First-principles data

We ran WC on a neutral native Hg interstitial (Hg_i) in CdHg3ZnS5 [Cm] (supercell size: 30 atoms) and found that its calculated HOMO-LUMO gap is 0.108 eV.